Computed values

r²SCAN predicts that B6TiV4 (#65) has a bulk modulus B_0 of 281 GPa.
r2SCAN+rVV10 gives Ge3Se2Te (#62) a bulk modulus B_0 of 27 GPa.
r²SCAN gives MnN5SrTh2 (#140) a bulk modulus B_0 of 155 GPa.
r2SCAN+rVV10 predicts that As4PdS2Se6Tl2 (#2) has a bulk modulus B_0 of 23 GPa.
r²SCAN predicts that Ag11AlCa (#12) has a bulk modulus B_0 of 89 GPa.
r²SCAN gives BaMg2Zn4 (#139) a bulk modulus B_0 of 45 GPa.
r²SCAN predicts that Ba2Pd (#141) has a bulk modulus B_0 of 15 GPa.
r2SCAN+rVV10 gives InNO4 (#148) a bulk modulus B_0 of 35 GPa.
r²SCAN predicts that TaNbMo2C2N2 (Pmm2) has a bulk modulus B_0 of 353 GPa.
GGA-PBEsol gives Ga5La2Zn3 (#115) a bulk modulus B_0 of 82 GPa.
r2SCAN+U gives B4CrNO6 (#186) a bulk modulus B_0 of 274 GPa.
r2SCAN+rVV10 predicts that SiTe4Tl2Zn (#121) has a bulk modulus B_0 of 29 GPa.
r2SCAN+rVV10 gives Bi2In4S9 (P21/m) a bulk modulus B_0 of 38 GPa.
r²SCAN predicts that AgBa2H2InP2 (#53) has a bulk modulus B_0 of 44 GPa.
r2SCAN+rVV10 gives Br3Cl3INb3Te (#156) a bulk modulus B_0 of 26 GPa.
r²SCAN predicts that Fe2NSiV3 (#227) has a bulk modulus B_0 of 219 GPa.
r2SCAN+U gives CaNpO4 (#65) a bulk modulus B_0 of 115 GPa.
r²SCAN predicts that O8Pt3Zn2 (#12) has a bulk modulus B_0 of 147 GPa.
r²SCAN predicts that Bi2O(SeO4)2 (P-1) has a bulk modulus B_0 of 37 GPa.
r²SCAN gives AlN2O4Si2Y (#15) a bulk modulus B_0 of 186 GPa.
r²SCAN gives BBe2CuS4 (#121) a bulk modulus B_0 of 109 GPa.
r²SCAN gives CaO6Sn2Sr (#146) a bulk modulus B_0 of 129 GPa.
r2SCAN+U gives NiGeSi2O7 (P1) a bulk modulus B_0 of 185 GPa.
r2SCAN+rVV10 gives Ge3Ir2S3 (R-3) a bulk modulus B_0 of 133 GPa.
r2SCAN+D4 gives CNb2Se2 (#164) a bulk modulus B_0 of 65 GPa.
r2SCAN+rVV10 predicts that Ba10O9 (P4/mmm) has a bulk modulus B_0 of 67 GPa.
r2SCAN+U gives LiNbO3-type FeInO3 a bulk modulus B_0 of 186 GPa.
r²SCAN predicts that SrAu2Al (Pnma) has a bulk modulus B_0 of 70 GPa.
r2SCAN+rVV10 predicts that As3Cd5LiSe (#73) has a bulk modulus B_0 of 46 GPa.
r²SCAN gives Y2Zr4O11 (Cm) a bulk modulus B_0 of 208 GPa.
r²SCAN gives Ag2ZnSiO4 (I-4) a bulk modulus B_0 of 118 GPa.
DFT-LDA predicts that RePt2 (P-3m1) has a bulk modulus B_0 of 338 GPa.